Computed values

Formula	System	Method	Remark	Ge 3d5/2 binding energy (referenced to the vacuum level of the adsorbate-free surface, calibrated to one measured line) [eV]	Ge 3d5/2 relative binding energy (substrate line set to zero) [eV]
Ge(100)-2×1 surface saturated with H–Ge–Ge–OH dimers, all oriented the same way within a row	surface Ge atom (bonded to 2 Ge, and to 2 O of the adsorbate; 1.6 Å below the adsorbate-free surface's top heavy atom) beside reacted RuO4 (turned into HO4Ru (with H from the slab, on Ge)), coverage 0.78 per nm²	PBEsol ΔSCF on r2SCAN+rVV10 geometries	its lab check passed, but had no case like this; a 3p hole stands in for the 3d one; other products may be lower	34.68	0.81